{"formula": "a free-standing (010) film of 6 cation layers cut from monoclinic (P21/c) ZrO2", "case": "with 2 HF taken up on each face per 27 Å² cell", "xc": "one-shot HSE06 on r2SCAN+rVV10 orbitals and geometries", "remark": "not checked against measurements; sensitive to the arrangement of H", "Δ(E_vac − E_VBM) relative to the bare film (bulk VBM, mean of the two faces) [eV]": -0.47}
{"formula": "substrate-free Hf0.5Zr0.5O2 film 8 cation layers thick, cut parallel to the (-101) plane of the monoclinic P21/c crystal", "case": "Hf and Zr in alternate planes, with 3 NH3 taken up on each face per 35 Å² cell", "xc": "one-shot HSE06 on r2SCAN+rVV10 orbitals and geometries", "remark": "not checked against measurements; some molecules are loosely bound and turn easily; sensitive to the arrangement of H", "Δ(E_vac − E_VBM) relative to the bare film (bulk VBM, mean of the two faces) [eV]": -1.84}
{"formula": "freestanding (110)-oriented tetragonal HfO2 (P42/nmc) thin film with a thickness of 6 cation layers", "case": "indexed on a 3.6 × 3.6 × 5.2 Å cell, with 1 HF taken up on each face per 26 Å² cell", "xc": "r2SCAN+rVV10", "remark": "not checked against measurements; it may have no barrier to the lower form; the bare film was held to its symmetry; sensitive to the arrangement of H; only metastable", "Δ(E_vac − E_VBM) relative to the bare film (bulk VBM, mean of the two faces) [eV]": -0.11}
{"formula": "a free-standing (110) film of 4 cation layers cut from rutile (P42/mnm) TiO2", "case": "2×1 cell, with 1 H2O taken up on each face per 38 Å² cell", "xc": "one-shot HSE06 on r2SCAN+rVV10 orbitals and geometries", "remark": "not checked against measurements; sensitive to the arrangement of H", "Δ(E_vac − E_VBM) relative to the bare film (bulk VBM, mean of the two faces) [eV]": -1.12}
{"formula": "unsupported (110) slab of rutile GeO2 (space group P42/mnm) containing 4 cation layers", "case": "2×1 cell, with 5 H2O taken up on each face per 36 Å² cell", "xc": "one-shot HSE06 on r2SCAN+rVV10 orbitals and geometries", "remark": "not checked against measurements; some molecules are loosely bound and turn easily; sensitive to the arrangement of H", "Δ(E_vac − E_VBM) relative to the bare film (bulk VBM, mean of the two faces) [eV]": -3.00}
{"formula": "(100)-oriented freestanding β-Ga2O3 (C2/m) film 6 cation layers thick", "case": "indexed on a 12.2 × 3.0 × 5.8 Å cell, 2×1 cell, with 4 HF taken up on each face per 35 Å² cell", "xc": "one-shot HSE06 on r2SCAN+rVV10 orbitals and geometries", "remark": "not checked against measurements; some molecules are loosely bound and turn easily; sensitive to the arrangement of H", "Δ(E_vac − E_VBM) relative to the bare film (bulk VBM, mean of the two faces) [eV]": 1.00}
{"formula": "wurtzite AlN (10-10) slab model (space group P63mc, 6 cation layers, no substrate)", "case": "2×1 cell, with 2 HCl taken up on each face per 31 Å² cell", "xc": "one-shot HSE06 on r2SCAN+rVV10 orbitals and geometries", "remark": "not checked against measurements; sensitive to the arrangement of H", "Δ(E_vac − E_VBM) relative to the bare film (bulk VBM, mean of the two faces) [eV]": 2.18}
{"formula": "a free-standing (11-20) film of 6 cation layers cut from α (corundum, R-3c) Al2O3", "case": "indexed on a 4.8 × 4.8 × 13.0 Å cell, with 2 HF taken up on each face per 36 Å² cell", "xc": "one-shot HSE06 on r2SCAN+rVV10 orbitals and geometries", "remark": "not checked against measurements; sensitive to the arrangement of H", "Δ(E_vac − E_VBM) relative to the bare film (bulk VBM, mean of the two faces) [eV]": -0.76}